GGA-PBEsol gives Ag substituting for Ni (site 3 of 5) in Pt3Ni5 in R3m (20% Ag) a density of electronic states g(E) within roughly 0.4 eV on either side of the Fermi level of 1.369 states/eV per atom, a spin polarization near the Fermi level of -49.94 %, a net magnetic moment of the simulation cell (spin only) of 3.507 μB and a maximum local spin moment of 0.809 μB.
GGA-PBEsol predicts that Cd substituting for In (site 4 of 4) in Ca2LaIn9 in P4/mmm (1 in 18) has an energy of substitution of 0.19 eV.
r2SCAN+rVV10 predicts that a Sc_Pt center in 1T-PtS2 (sublattice concentration 1/9) has a lattice parameter along the a axis of 3.547 Å, a cell length c of 5.329 Å and a mean distance between the dopant and its 6 nearest neighbours of 2.542 Å.
HSE predicts that Ga substituting for B in KBPO4F in Cc (1 in 6) has a lattice parameter along the a axis of 4.407 Å, a cell length b of 8.063 Å, a cell length c of 12.45 Å, a mean distance between the dopant and its 4 nearest neighbours of 1.797 Å and a relative change in volume per atom of 4.323 %.
AM05 gives a Cl_Se center (site 3 of 5) in triclinic ordered PbSn2S0.5Se2.5 in P1, triclinic (sublattice concentration 1/10) (remark: doubtful: it includes the strain energy of another functional's geometry) an energy of substitution of 0.04 eV.
HSE gives a Sc_Hf center (site 2 of 2) in monoclinic ordered Sr0.75Ca0.25HfO3 in Pm, monoclinic (sublattice concentration 1/8) (remark: doubtful: it includes the strain energy of another functional's geometry) an energy of substitution of 3.68 eV.
GGA-PBEsol gives a (10-10)-oriented trigonal MgZn2F6 surface in P-31m, trigonal (4.4 Å thick film) an ionization energy of 7.77 eV.
r²SCAN predicts that a neutral Rh vacancy in NiRh2Al3 in P-3m1 (36-atom cell) has a density of electronic states g(E) within roughly 0.4 eV on either side of the Fermi level of 0.449 states/eV per atom.
rVV10 predicts that a V_S[0] center (site 1 of 3) in trigonal Hf3Ta2S3Se7 in P3m1, trigonal (45-atom supercell, elemental reference states) has an E_f of 2.96 eV.
r2SCAN+SOC predicts that rhombohedral MgSc2Au4In in R-3m, rhombohedral has a density of electronic states g(E) within roughly 0.2 eV on either side of the Fermi level of 0.432 states/eV per atom.
MACE-MPA-0 (machine-learned potential) gives tetragonal Fe6PdPt in P4/mmm, tetragonal a ΔH_mix relative to Fe3Pt (Pm-3m) and Fe3Pd (Pm-3m) of 1.584 meV atom⁻¹.
DD-RSH-CAM predicts that a N_S center (site 3 of 4) in triclinic LiMoS2 in P-1, triclinic (sublattice concentration 1/24) (remark: doubtful) has a net magnetic moment of the simulation cell (spin only) of 1 μB.
GGA-PBEsol predicts that a V_Mn[0] center in full-Heusler Co2MnGa (32-atom supercell, elemental reference states) has an E_f of 2.54 eV.
r²SCAN predicts that cubic Ca4PoTe3 in Pm-3m, cubic has a formation enthalpy of -1.85 eV per atom.
BEEF-vdW predicts that Pt substituting for In in InBi in P4/nmm (1 in 16) has a density of electronic states g(E) within roughly 0.4 eV on either side of the Fermi level of 0.422 states/eV per atom.
r²SCAN predicts that the (010) surface of Sc2Zr2O7 in C2/m (13.3 Å film) has an electron affinity of 2.65 eV.